DFT results

Q: What does r2SCAN ΔSCF on r2SCAN+rVV10 geometries give for a surface O atom (bonded to 2 La, and to Si of the adsorbate; accepting an H bond from O; level with the adsorbate-free surface's top heavy atom) beside the adsorbed product of the step O-H* + SiH3(NiPr2) → O-SiH3* + HNiPr2 on hydroxylated (0001) slab of hexagonal La2O3 (OH coverage: 10.0 nm⁻²) (adsorbed at a surface density of 0.83 × 10¹⁴ per cm²) (remark: its lab check passed, but had no case like this; one of several forms of this termination; the surface is metastable, as it has a lower form; the substrate's O line converged slowly; the product may have lower forms)?
A: The O 1s XPS shift due to initial-state effects, measured from the substrate's own peak is 1.01 eV.

Q: What does r2SCAN ΔSCF on r2SCAN+rVV10 geometries give for an O atom (bonded to H and O, and to Hf of the surface) of intact adsorbed H2O2 on aminated monoclinic HfO2(001), with 3.8 bridging NH2 and 3.8 bridging OH per nm² (coverage 0.95 per nm²) (remark: its lab check passed, but had no case like this; the surface is metastable, as it has a lower form)?
A: The O 1s XPS shift due to initial-state effects, measured from the substrate's own peak is 2.99 eV.

Task: estimate the r2SCAN ΔSCF on r2SCAN+rVV10 geometries result for an O atom (in C4H10GaO3; bonded to H and O; donating an H bond to O) of the adsorbed product of the step O-GaEt2* + O3 → O-GaEt(CH2CH2-OOOH)* (earlier: GaEt3 binds at O-H and loses Et as C2H6) on α-cristobalite SiO2(101) surface with 4.9 single silanol groups per nm² (adsorbed at a surface density of 0.61 × 10¹⁴ per cm²) (remark: its lab check passed, but had no case like this; the product may have lower forms).
Answer: O 1s XPS shift due to initial-state effects, measured from the substrate's own peak 1.02 eV